With HSE, we obtain for Cs6BiSbTe6 in No. 160 a m_h* (harmonic average over directions) of 1.318 m0 and an enthalpy of mixing ΔH_mix from the R3m end members Cs3SbTe3 and Cs3BiTe3 of 0.536 meV/atom.